| compound | symmetry | system | theory | remark | result |
|---|---|---|---|---|---|
| gallium(III) nitride | - | N-on-Ga antisite (NGa), net charge +3, electron spin 1/2, roughly Cs local symmetry | DD-PBE0 on HSE06 geometries | - | net spin magnetization summed over all Ga sites -0.01 electrons; net spin magnetization summed over all N sites 1.00 electrons |
| indium gallium zinc oxide | #10 | Zn–Zn defect pair (ZnGa–ZnGa), Ga and Zn ordered in rows, charge 0, spin 1, about C2h symmetry | r2SCAN on HSE06 geometries | - | net spin magnetization summed over all Ga sites 0.00 electrons; net spin magnetization summed over all In sites -0.01 electrons; net spin magnetization summed over all O sites 1.87 electrons; net spin magnetization summed over all Zn sites 0.14 electrons |
| monoclinic gallia | - | O self-interstitial (O_i), q = +1, S = 1/2, approximately C1 symmetry | DD-PBE0 on HSE06 geometries | - | net spin magnetization summed over all Ga sites -0.01 electrons; net spin magnetization summed over all O sites 1.01 electrons |
| zinc-blende GaP | F-43m | interstitial Ga, charge +2, spin 1/2, about Td symmetry | HSE | - | net spin magnetization summed over all Ga sites 0.62 electrons; net spin magnetization summed over all P sites 0.38 electrons |
| quartz (silicon dioxide) | #154 | Ga–H defect pair (Ga_Si–H_i), q = -1, S = 1/2, approximately C1 symmetry | DD-PBE0 on HSE06 geometries | this charge is never the stable one | net spin magnetization summed over all Ga sites 0.57 electrons; net spin magnetization summed over all H sites 0.00 electrons; net spin magnetization summed over all O sites 0.41 electrons; net spin magnetization summed over all Si sites 0.01 electrons |